We ran HSE06 ΔSCF on r2SCAN+rVV10 geometries on a surface In atom (bonded to 3 O, and to O of the adsorbate; 4.2 Å below the adsorbate-free surface's top heavy atom) beside adsorbed atomic O on clean amorphous InGaZnO4 surface (coverage 0.86 per nm²) (remark: its lab check passed, but had no case like this; one small patch, and a learned potential made the glass; a bond of the surface opens) and found that its In 3d5/2 core-level shift with respect to the substrate line is 0.18 eV.